Calculated properties

crystal & symmetry & functional & remark & result & expt. \\
\hline
rock-salt BaO & Fm-3m & r2SCANh & - & formation energy -2.76 eV/atom & formation enthalpy -553.5 kJ/mol \\
dwornikite (NiSO$_{4}$·H$_{2}$O) & - & revPBE & - & spin moment of Ni 1.61 μB & - \\
Sr2CuO2Cl2 & I4/mmm & DFT-PBE & - & formation energy -2.09 eV/atom & - \\
Sm-211 (BaSm$_{2}$CuO$_{5}$) & - & revPBE+D3 & 4f levels left out & calculated least direct gap 0.90 eV & - \\